Simulation summary

Ca2BiNbO6 [P4/mmm] / MACE-MPA-0 (machine-learned potential) (remark: without LO-TO splitting) / highest zone-center phonon: 687 cm⁻¹